Calculated properties

Calculations on hexagonal CuMgP(10-10) in P63mc (13.7 Å film) with GGA-PBEsol yield a surface energy of 1.35 J/m2.

With MS-PBEl, we obtain for a F dopant on an O site (site 2 of 10) in triclinic Nb3O10Ta in P1 (1 in 20) (remark: doubtful: it includes the strain energy of another functional's geometry) a substitution energy of -0.42 eV.

With HISS, we obtain for trigonal Cu2LaP2(10-11) in P-3m1 (12.1 Å film) a calculated band gap of 0.00 eV.

With optB86b-vdW, we obtain for a Hf dopant on a Ti site (6-fold site) in monoclinic Ni4Si4Ti3 in C2/m (1 in 9) (remark: doubtful: it includes the strain energy of another functional's geometry) a substitution energy of -0.40 eV.

With HSE06, we obtain for a (100) film of Ni2PtTi2 (about 10 Å thick (on the ordered crystal's own axes)) a density of states within about 0.2 eV of the Fermi level of 0.369 states/eV per atom.

With rMS-RPBEl, we obtain for Pb substituting for Si in wadsleyite (Mg2SiO4) in Imma (1 in 8) (remark: doubtful: it includes the strain energy of another functional's geometry) a substitution energy of 6.88 eV.

Calculations on a neutral Cr antisite on the Ca site in monoclinic Ca2Cr3O8 in C2/m (26-atom cell, from the pure elements) with r2SCAN+rVV10 (remark: doubtful: it includes the strain energy of another functional's geometry) yield a defect formation energy of 3.18 eV.

Calculations on the (100) surface of Sc5GeTe5 in C2/m (6.0 Å film) with r2SCAN+SOC yield a density of states within about 0.2 eV of the Fermi level of 0.522 states/eV per atom.

Calculations on tetragonal Ge4SSeSn4Te6 in I4mm with SOGGA yield an energy of formation of -0.21 eV/atom.

With HSE06, we obtain for cubic CuLaPdY in F-43m a density of states within about 0.4 eV of the Fermi level of 0.584 states/eV per atom.

Calculations on trigonal GeLa3S2 in P-3m1 with PET-OMat-S (machine-learned potential) yield an elastic constant C44 of 50.23 GPa, a Poisson's ratio (Hill average) of 0.283, a longitudinal speed of sound in a polycrystal of 4.439 km/s, a transverse speed of sound in a polycrystal of 2.440 km/s and an elastic Debye temperature of 268.7 K.

With GGA-PBEsol, we obtain for the (110) surface of CaLaCuGa in F-43m (5.1 Å film) a density of states within about 0.2 eV of the Fermi level of 0.800 states/eV per atom.

Calculations on the (001) surface of CrNi4 in I4/m (3.4 Å film) with PBEsol+DMFT yield a largest lasting moment of a d shell in the paramagnet of 4.602 μB and a largest instantaneous moment of a d shell of 4.650 μB.

Calculations on Ca3SbBr3 in Pm-3m with GGA-PBEsol yield a lattice constant a of 6.029 Å.

Calculations on a sheet of CuF3 with GGA-PBEsol yield a calculated widest gap near the Fermi level of 0.797 eV.

Calculations on monoclinic CrFeSb4(110) in P2/m (5.5 Å film) with r²SCAN yield a net moment of 0.52 μB/atom.

With PET-OMAD-S (machine-learned potential), we obtain for neutral N at an interstitial site in tetragonal AuPt in P4/nmm (36-atom cell, Pt-rich) a defect formation energy of 2.51 eV.

With GGA-PBEsol, we obtain for RuFeP4 in P2/m a volume of 13.3 Å³/atom.

Calculations on tetragonal AlMnSi in I4mm with r²SCAN yield a lattice constant a of 2.998 Å, a lattice constant c of 7.918 Å, a density of 5.133 g/cm³, a mean distance to the nearest neighbour of 2.431 Å and a mean distance from Si to its 14 nearest neighbours of 2.659 Å.

With LDA, we obtain for hexagonal KTe(11-20) in P63/mmc (5.6 Å film) (remark: doubtful: it includes the strain energy of another functional's geometry) a surface energy of 0.29 J/m2.

With r²SCAN, we obtain for rhombohedral Ni9YZr2 in R-3m a lattice constant a of 4.847 Å, a lattice constant c of 23.67 Å, a density of 8.271 g/cm³, a mean distance to the nearest neighbour of 2.495 Å and a mean distance from Zr to its 16 nearest neighbours of 2.902 Å.

With SCAN+rVV10, we obtain for rhombohedral InSSeZr(11-20) in R3m (3.6 Å film) a work function of 4.35 eV.

With r²SCAN, we obtain for an Al dopant on a Fe site in orthorhombic Co3Fe2Pt3 in Pmmm (1 in 8) a substitution energy of -1.20 eV.

With r²SCAN, we obtain for an In dopant on a Pt site in monoclinic Ca7CuO12Pt2 in C2 (1 in 4) a lattice constant a of 9.194 Å, a lattice constant b of 9.449 Å, a lattice constant c of 6.506 Å, a mean distance from the doped site to its 6 nearest neighbours of 2.164 Å and a change in volume per atom of 2.308 %.